First-principles data

We ran LAK on r2SCAN geometries on In-substituted SiGe (F-43m, Ge-site dopant fraction 6.25%, dopant concentration 1.5×10²¹ cm⁻³) (ordered alloy, periodic array of neutral dopants, at the undoped r2SCAN lattice, no spin-orbit coupling) (remark: not checked against measurements; the mass is rough, as the band is strongly mixed) and found that its v_doped/v_undoped (band velocity at the Fermi surface, supercell folding corrected) is 0.98.
When a free-standing 1.06 nm diameter [010] nanowire of RhSi (Pnma) (20 atoms per repeat, as Rh10Si10, 300 K, current along the wire) is calculated with RPBE on rescaled r2SCAN geometries (remark: not checked against measurements; partly reconstructed from the ideal cut), the ballistic conductance is 4.92 G₀, the area-normalized ballistic conductance is 0.422 ×10¹⁵ S/m², the ballistic conductance per unit area normalised by its bulk value is 1.15 and the CRTA conductivity divided by the bulk value at identical τ is 0.607.
When the Si_C defect in 4H-carborundum (4H polytype, charge 0, C3v symmetry, local vibrational mode: the highest of 2, mainly a stretch of Si-Si, in a phonon gap) is calculated with PBEsol at r2SCAN's lattice (remark: its lab check passed, but had no case like this), the mode frequency (harmonic) is 659 cm^-1.
When the Br_O defect in monoclinic hafnium(IV) oxide (on the O site with 3 Hf neighbours at a mean 2.08 Å, net spin 1 μB at charge 0 and 0 μB at charge -1) is calculated with DFT (r2SCAN) (remark: one charge would lose its carrier to a band; from an extrapolated curve; such barriers missed their lab check, and real ones can be far lower), the ΔEb for e⁻ capture (Marcus), initial charge state 0 is 0.13 eV.
We ran ωB97M-V/SMD//B3LYP-D4 with no outer waters on [MgCl(H2O)5]⁺ in aqueous solution (octahedral, singlet) and found that its E_HOMO is -9.872 eV, its LUMO level (possibly a diffuse orbital) is 0.408 eV, its ΔE_solv (continuum model) is -374.9 kJ mol⁻¹ and its dipole moment relative to the centre of mass is 14.96 D.
When a free-standing 1.29 nm thick (100) film of nickel monoaluminide (NiAl) (Pm-3m) (9 atomic layers, both faces Al-terminated, with 6.1 F atoms/nm² adsorbed in an ordered layer on the top face, 300 K, current along [011]) is calculated with RPBE on rescaled r2SCAN geometries (remark: not checked against measurements), the ballistic Landauer conductance per width is 16.4 G₀/nm, the area-normalized ballistic conductance is 0.968 ×10¹⁵ S/m², the ballistic conductance per unit area normalised by its bulk value is 0.971, the CRTA conductivity divided by the bulk value at identical τ is 0.887 and the ballistic conductance normalised by that of the bare film for the same transport direction is 1.01.
We ran RPBE//rev-vdW-DF2 on Mo(110) with adsorbed CH2CO (remark: the same calculation in rev-vdW-DF2 missed its lab check on binding energies) and found that its adsorption Gibbs free energy ΔG_ads(T, p) at T = 200 °C and p = 10 Pa, harmonic approximation is -0.49 eV, its adsorption Gibbs free energy ΔG_ads(T, p) at T = 300 °C and p = 10 Pa, harmonic approximation is -0.22 eV and its adsorption Gibbs free energy ΔG_ads(T, p) at T = 400 °C and p = 10 Pa, harmonic approximation is 0.06 eV.
We ran r2SCAN+rVV10 on a C atom (bonded to H and 2 O, and to W of the surface) of intact adsorbed HCOOH on adsorbate-free W (110) facet (coverage 0.88 per nm²) and found that its bond distance R(C–H) is 1.09 Å, its smallest bond length d(C–O) is 1.44 Å, its length of the longest carbon–oxygen bond is 1.46 Å, its C–W bond length to the surface is 2.19 Å and its height z (z = 0 at the top heavy atom of the adsorbate-free surface) is 1.9 Å.
We ran BEEF-vdW on rev-vdW-DF2 geometries on an ordered monolayer of the thiol C4H10S (R-SH → RS* + ½ H2, R = butyl) on Ni(111) (clean surface) (remark: not checked against measurements; a small difference, which magnifies errors) and found that its incremental reaction energy per added molecule (3.85 → 4.81 nm⁻², negative if exothermic) is -1.8 eV and its incremental reaction energy per added molecule (4.81 → 5.50 nm⁻², negative if exothermic) is -0.8 eV.
When gaseous SnMe3(SiCl3) (name: trimethyl(trichlorosilyl)tin) is calculated with ωB97M-V//ωB97X-D3(BJ), the E(cation, optimized) − E(cation, neutral geometry) is -0.81 eV.
We ran DFT (LDA) on polar o-ZrO2 with 3.12% of the cations replaced by Ca and 1.56% of the O sites left vacant as compensation ((111) film at +1% biaxial strain, one quasi-random Zr31CaO63 cell, single domain, axis 1 the long one and 3 along the polarization as counted from fluorite) (remark: not checked against measurements) and found that its effective d33 of a film clamped by its substrate, along the film normal is -0.51 pm/V.
We ran scalar-relativistic r2SCAN on an isolated Ar⁰–Hg⁰ atom pair (lowest electronic state found) and found that its highest occupied molecular orbital energy at a separation of 2.2 Å is -5.55 eV, its highest occupied molecular orbital energy at a separation of 2.4 Å is -5.99 eV, its highest occupied molecular orbital energy at a separation of 2.6 Å is -6.32 eV, its highest occupied molecular orbital energy at a separation of 2.8 Å is -6.56 eV, its highest occupied molecular orbital energy at a separation of 3 Å is -6.72 eV and its highest occupied molecular orbital energy at a separation of 3.25 Å is -6.85 eV.
When the Mg_Y defect in trigonal yttrium oxide fluoride is calculated with hybrid DFT (HSE06) (remark: the carriers may be the host's own; a charge may not be stable; a further charge may be stable; not checked against measurements), the highest stable charge q is 2 e.
When oxygen interstitial (O_i) in a-In-Ga-Zn-O with In:Ga:Zn = 1:1:2 (at a site where it rests at charge 0 as a peroxide ion, with O bonded to Ga at 2.14 Å, Zn at 2.16 Å, In at 2.22 Å, and O bonded to Ga at 1.91 Å, Zn at 2.10 Å, Zn at 2.11 Å) is calculated with HISS (remark: a learned potential made the glass; not checked against measurements, and a related check on crystals missed; one site in one model), the transition level ε(2-/0) measured down from the CBM is 1.34 eV and the transition level ε(2-/0) measured from the VBM is 1.98 eV.
We ran scalar-relativistic r2SCAN on an isolated S⁰–Ti⁰ atom pair (lowest electronic state found, the interaction energy over the bare nuclei's repulsion) (remark: not checked against measurements; r2SCAN's free Ti atom has a configuration that isn't the lowest in CCSD(T)) and found that its screening function of the repulsive pair potential at 1.4 Å is 0.00257, its screening function of the repulsive pair potential at 1.5 Å is 0.00113, its screening function of the repulsive pair potential at 1.6 Å is 3.17e-05 and its screening function of the repulsive pair potential at 1.8 Å is -0.00138.
When Co(CO)3(NO) on (1×1)-H/Ru(0001), H at fcc sites (coverage 0.99 per nm², intact) is calculated with r2SCAN+rVV10 (remark: not checked against measurements; at best metastable, as a reacted form is lower in r2SCAN+rVV10), the adsorption energy, defined as E(adsorbate/surface) − E(surface) − E(free adsorbate) is -0.49 eV.
We ran DFT (r2SCAN) on a Ga atom (neighbours O at 1.81, 1.84, 1.86 and 1.87 Å; nearest metal Ga at 3.05 Å; 2.39 Å from the defect) at interstitial H (charge 0; as H on metal; nearest metals Ga at 2.0 Å, Ga at 2.4 Å, Ga at 2.9 Å, Ga at 3.0 Å and Ga at 3.0 Å) in amorphous Ga-Zn oxide (Ga:Zn = 5:1) (remark: a learned potential made the glass; this method's Ga and In couplings were 30 to 70% too small in two measured radicals; the isotropic part lacks core polarization; this form is never the stable one in HSE06) and found that its ⁶⁹Ga isotropic hyperfine coupling constant is -38.1 MHz, its ⁶⁹Ga hyperfine tensor principal component with the smallest absolute value is -36.7 MHz, its intermediate-magnitude principal value of the ⁶⁹Ga hyperfine tensor is -38.2 MHz and its largest-magnitude principal value of the ⁶⁹Ga hyperfine tensor is -39.4 MHz.
We ran r2SCAN on r2SCAN+rVV10 geometries on a surface Ni atom (bonded to 4 Si, and to C and Ga of the adsorbate; 0.4 Å above the adsorbate-free surface's top heavy atom) beside intact adsorbed GaEt3 on bare NiSi (010) substrate (Pnma axes, b < a, c) (coverage 0.89 per nm²) (remark: the thin slab distorts; the surface is metastable, as it has a lower form; partly dissociated, with a bond stretched by over 18%; at best metastable, as a reacted form is lower) and found that its ground-state q_Bader(Ni) is -0.31 e and its Bader atomic charge q(Ni) in the core-hole final state, hole charge counted is 0.01 e.
When the reaction 7 Al(CH3)3(g) + TiF4(g) → Al3Ti(s) + 4 AlF(g) + 21 CH3(g) is calculated with rev-vdW-DF2 (remark: this method missed its lab check, putting depositions too far uphill), the electronic contribution to the reaction energy is 41.90 eV, the ΔG at 200 °C with each gas at 1 bar is 29.12 eV, the ΔG at 300 °C with each gas at 1 bar is 26.86 eV and the ΔG at 400 °C with each gas at 1 bar is 24.62 eV.
We ran RPBE ΔSCF on r2SCAN+rVV10 geometries on a Si atom (in Cl3Si; bonded to 3 Cl, and to Rh of the surface) of reacted SiCl4 (split into Cl3Si (on Rh) and Cl (on Rh)) on adsorbate-free Rh (111) facet (coverage 1.01 per nm²) (remark: its lab check passed, but had no case like this; other products may be lower) and found that its EB(Si 2p3/2) (EF = 0, calibrated to one experimental line) is 101.37 eV.
We ran HSE06-D3(BJ)//r2SCAN+rVV10 on the etch step F2(g) → F (on its neighbour Si and a further Si) + F (on its neighbour Si), with the surface's Si-Si parted (the first reaction of F2 near the Ge-Si dimer bond of (*Si)2(*SiF)GeF) on Si0.5Ge0.5(100)-(2×1), with one F on each dimer atom (at a site where one Ge atom starts bonded to F at 1.74, Si at 2.40, Si at 2.41, Si at 2.46 Å, 1.22 nm² cell) (remark: not checked against measurements; one random arrangement of the alloy) and found that its reactant adsorption energy before reaction (negative means binding) is -0.02 eV and its ΔE_rxn (separated reactants → product) is -6.02 eV.
When gaseous TeCl2 (name: tellurium dichloride) is calculated with r2SCAN-D4//ωB97X-D3(BJ) (remark: not checked against measurements), the vertical IP is 8.65 eV, the IP_ad is 8.63 eV, the vertical electron affinity (VEA) is 0.97 eV and the E(neutral) − E(anion) at the anion's equilibrium geometry is 3.50 eV.
We ran LC-ωPBE-D3(BJ)/SMD//B3LYP-D4 on water attack that cleaves the Ge–N bond of the oxidized germanium nitride surface model Ge(OH)3-NH2 in an aqueous medium (3 further explicit waters, in pure water, associative path) (remark: this method missed its lab check) and found that its Gibbs free energy of the reactant complex relative to the separated reactants at 25 °C is 11.6 kJ mol⁻¹, its ΔG(separated reactants → TS1) for Ge-O formation with 2 H transfers at 25 °C is 45.5 kJ mol⁻¹, its Gibbs free energy of the intermediate (adduct) relative to the separated reactants at 25 °C is -12.8 kJ mol⁻¹, its relative free energy of TS2 at 25 °C (Ge-N cleavage, separated reactants taken as zero) is 9.7 kJ mol⁻¹ and its product-complex free energy at 25 °C, referenced to the free reactants is -11.6 kJ mol⁻¹.
When the gas-phase reaction [LaPh3]2 → 2 LaPh3 is calculated with a collision-limit estimate on PBE0-D3(BJ) (remark: not checked against measurements), the upper-limit estimate of log10(k∞ / s⁻¹) at T = 200 °C is -5.4, the upper-limit estimate of log10(k∞ / s⁻¹) at T = 300 °C is -0.6 and the upper-limit estimate of log10(k∞ / s⁻¹) at T = 400 °C is 2.9.